First-principles data

## methylated amorphous SiO2 (a model of SiOCH), with 2.8 Si-CH3 and 1.4 OH per nm², reaction O-H* + acetone → O-(acetone·H)*, 1.45 nm² cell, gas at 10 Pa
transition-state theory on rev-vdW-DF2//r2SCAN+rVV10 results
remark: this method missed its lab check on sticking probabilities; one patch of a glass that a learned potential made; the product can fall back, so it assumes a further step that takes 1 s; the slab may have a lower form
base-10 logarithm of the per-site net rate in s⁻¹ at 150 °C, assuming no competing reactions: -12.5
base-10 logarithm of the per-site net rate in s⁻¹ at 250 °C, assuming no competing reactions: -12.2
base-10 logarithm of the per-site net rate in s⁻¹ at 350 °C, assuming no competing reactions: -12.5
base-10 logarithm of the per-site net rate in s⁻¹ at 450 °C, assuming no competing reactions: -12.8

## bare TiN(100), reaction pyrrole → C4H4N* + H* (by C-H scission, with the H going to the surface's N), 1.16 nm² cell, gas at 10 Pa
transition-state theory on r2SCAN+rVV10 results
remark: this method missed its lab check on sticking probabilities; its electronic state is in doubt; the product can fall back, so it assumes a further step that takes 1 s; with estimated vibrations
base-10 logarithm of the per-site net rate in s⁻¹ at 150 °C, assuming no competing reactions: -16.3
base-10 logarithm of the per-site net rate in s⁻¹ at 250 °C, assuming no competing reactions: -15.6
base-10 logarithm of the per-site net rate in s⁻¹ at 350 °C, assuming no competing reactions: -15.1
base-10 logarithm of the per-site net rate in s⁻¹ at 450 °C, assuming no competing reactions: -14.7